First-principles data

α-cristobalite SiO$_{2}$(101) surface with 4.9 single silanol groups per nm², band of the antisymmetric Si-O stretch of O bonded to two Si (one mode per cell) at the reacting site before the step O-SiMe3* + ZnEt2 → O-ZnEt* + SiMe3Et (earlier: SiMe3(NMe2) binds at O-H and loses NMe2 as HNMe2), simulation cell of 1.6 nm²
functional: PBEsol
remark: not checked against measurements; rough, from few k-points
in-plane IR intensity per cell (x + y): 10 km/mol